Within r²SCAN, an Ag substitutional on Cd (site 2 of 3) in Zn4Cd3Te7 (space group R3m, rhombohedral) (1 in 9) (remark: doubtful: the moment doesn't fit the electron count, so bands are partly filled on this k-mesh) is found to have a total magnetic moment per cell of 0.555 μ_B and a maximum local spin moment of 0.065 μ_B.
Within r²SCAN, a P substitutional on C in BaCF (space group C2/m, monoclinic) (1 in 8) is found to have a total magnetic moment per cell of 1 μ_B and a maximum local spin moment of 0.220 μ_B.
Within GGA-PBEsol, Ge substituting for As (site 1 of 2) in Al3PAs2 (space group P63mc) (1 in 16) (remark: doubtful: the moment doesn't fit the electron count, so bands are partly filled on this k-mesh) is found to have a total magnetic moment per cell of 0.556 μ_B and a maximum local spin moment of 0.111 μ_B.
An As substitutional on Te in K2RbTeH (space group P4/mmm, tetragonal) (1 in 8) was studied in mBEEF, where its total magnetic moment per cell equals 1 μ_B and its maximum local spin moment equals 0.332 μ_B.
Within BEEF-vdW, a neutral I vacancy (site 1 of 2) in CoI3 (space group C2/m) (32-atom cell) is found to have a total magnetic moment per cell of 2.975 μ_B and a maximum local spin moment of 1.212 μ_B.
A Cl substitutional on F (site 1 of 3) in NiBF5 (space group C2/c, monoclinic) (1 in 20) was studied in BEEF-vdW (remark: not the ground state), where its total magnetic moment per cell equals 8 μ_B and its maximum local spin moment equals 1.751 μ_B.
Within DFT-LDA, an Au substitutional on Mo in zirconium molybdate (space group P-3m1, trigonal) (16.7% Au) is found to have a total magnetic moment per cell of 1 μ_B and a maximum local spin moment of 0.267 μ_B.
A Ge substitutional on Sb in BaSb2B2O7 (space group R32, rhombohedral) (1 in 8) was studied in r²SCAN, where its total magnetic moment per cell equals 1 μ_B and its maximum local spin moment equals 0.117 μ_B.
Within r2SCAN+rVV10, a Cl substitutional on I (site 1 of 4) in FeRb2I4 (space group P21, monoclinic) (1 in 16) is found to have a total magnetic moment per cell of 16 μ_B and a maximum local spin moment of 3.512 μ_B.
A Pb substitutional on In (site 1 of 4) in Ga4In4Se7Te (space group Pm, monoclinic) (1 in 8) was studied in r2SCAN+rVV10 (remark: doubtful), where its total magnetic moment per cell equals 0.185 μ_B and its maximum local spin moment equals 0.033 μ_B.
Within r²SCAN, a neutral Ba antisite on the Sr site in CrSr2BaF8 (space group P-1, triclinic) (36-atom cell) is found to have a total magnetic moment per cell of 12 μ_B and a maximum local spin moment of 3.273 μ_B.
Within r²SCAN, a Re substitutional on Ge in wurtz-stannite CdAg2GeS4 (1 in 4) is found to have a total magnetic moment per cell of 1 μ_B and a maximum local spin moment of 0.504 μ_B.